wurtzite-type Al0.75Sc0.25N substituted with magnesium on 6.25% of the cation sites and compensating nitrogen vacancies on 2.08% of the nitrogen sites, stress-free, one quasi-random Al33Sc12Mg3N47 cell, lowest unconstrained path found for polarization reversal in 48 formula units by r²SCAN+rVV10 => volume per cation site (TS) 22.92 Å3, c/a ratio at the transition state 1.511, calculated electronic band gap (at the transition state) 1.38 eV
Lu-doped zinc-blende Al0.83Sc0.17N (8.33% of cations replaced), stress-free, one quasi-random Al36Sc8Lu4N48 cell by r²SCAN+rVV10 => cell volume normalized per cation site 22.91 Å3
ZrO2 in the polar orthorhombic Pca2_1 structure with V replacing 12.5% of the cations and 3.12% of the cation sites left empty for charge compensation, stress-free, one quasi-random Zr27V4O64 cell, uniform polarization reversal through the tetragonal structure by r²SCAN+rVV10 (remark: the tetragonal structure is distorted) => volume per cation site (TS) 33.69 Å3, calculated electronic band gap (at the transition state) 1.99 eV
magnesium- and titanium-codoped wurtzite Al0.67Sc0.33N, with 2.08% and 2.08% of cation sites occupied, respectively, stress-free, one quasi-random Al30Sc16TiMgN48 cell by r²SCAN+rVV10 => cell volume normalized per cation site 23.15 Å3, c/a 1.523, average internal cell parameter u, in units of c 0.3966
Hf0.5Zr0.5O2:Ca (Pca2₁, 3.12% cation-site substitution, 1.56% of O sites vacant for charge balance), clamped to the polar phase's (111) plane at -1% biaxial strain, in its own lowest orientation, one quasi-random Zr16Hf15CaO63 cell by r²SCAN+rVV10 => cell volume normalized per cation site 33.32 Å3, average in-plane normal stress, (σ1 + σ2)/2, tension positive -3.7 GPa
polar orthorhombic (Pca21) ZrO2 with Ga on 12.5% of the cation sites and Ta on 12.5% of the cation sites, stress-free, one quasi-random Zr24Ga4Ta4O64 cell by r²SCAN+rVV10 => cell volume normalized per cation site 33.34 Å3, average anion off-centring along the polar direction, relative to the fluorite sites 0.218 Å
calcium-doped cubic rocksalt GaN (12.5% of cation sites) with a compensating nitrogen deficiency of 4.17% of the N sites, stress-free, one quasi-random Ga42Ca6N46 cell by r²SCAN+rVV10 => cell volume normalized per cation site 21.47 Å3
tetragonal (P42/nmc) HfO2 with Lu on 12.5% of the cation sites and compensating vacancies on 3.12% of the O sites, stress-free, one quasi-random Hf28Lu4O62 cell by r²SCAN+rVV10 => cell volume normalized per cation site 33.05 Å3
oxygen-deficient antipolar Pbca ZrO2 with cation fractions of 12.5% Gd and 6.25% Si compensated by vacancies at 3.12% of the oxygen positions, stress-free, one quasi-random Zr26Gd4Si2O62 cell by r²SCAN+rVV10 => cell volume normalized per cation site 34.30 Å3
zb-Al0.67Sc0.33N:Mg,Hf with Mg on 8.33% and Hf on 8.33% of cation sites, stress-free, one quasi-random Al24Sc16Hf4Mg4N48 cell by r²SCAN+rVV10 => cell volume normalized per cation site 24.44 Å3
wurtzite-structure Al0.67Sc0.33N with 12.5% of its cation sites occupied by Gd, stress-free, one quasi-random Al26Sc16Gd6N48 cell, uniform polarization reversal through the layered hexagonal structure by r²SCAN+rVV10 (remark: 4f levels left out) => volume per cation site (TS) 23.85 Å3, c/a ratio at the transition state 1.267, calculated electronic band gap (at the transition state) 1.38 eV
wurtzite-structure GaN with 8.33% of its cation sites occupied by La, (0001) film at -3% biaxial strain, one quasi-random Ga44La4N48 cell by r²SCAN+rVV10 => cell volume normalized per cation site 23.00 Å3, c/a 1.698, average internal cell parameter u, in units of c 0.3698, average in-plane normal stress, (σ1 + σ2)/2, tension positive -12.1 GPa
wurtzite Al0.75Sc0.25N with B on 12.5% of the cation sites, stress-free, one quasi-random Al30Sc12B6N48 cell, uniform polarization reversal through the layered hexagonal structure by r²SCAN+rVV10 => volume per cation site (TS) 20.74 Å3, c/a ratio at the transition state 1.330, calculated electronic band gap (at the transition state) 2.04 eV
hexagonal layered AlN with the atomic layers fixed flat, clamped to the wurtzite phase's (0001) plane at -2% biaxial strain by r²SCAN+rVV10 => cell volume normalized per cation site 18.04 Å3, c/a 1.481, average in-plane normal stress, (σ1 + σ2)/2, tension positive -52.8 GPa
polar orthorhombic (Pca21) HfO2 with Gd on 12.5% of the cation sites and Ta on 12.5% of the cation sites, stress-free, one quasi-random Hf24Gd4Ta4O64 cell, uniform polarization reversal through the tetragonal structure by r²SCAN+rVV10 (remark: 4f levels left out) => volume per cation site (TS) 33.89 Å3, calculated electronic band gap (at the transition state) 4.30 eV
monoclinic (P21/c) HfO2 with La on 6.25% of the cation sites and compensating vacancies on 1.56% of the O sites, clamped to the polar phase's (001) plane at -3% biaxial strain, in its own lowest orientation, one quasi-random Hf30La2O63 cell by r²SCAN+rVV10 => cell volume normalized per cation site 33.36 Å3, average in-plane normal stress, (σ1 + σ2)/2, tension positive -13.6 GPa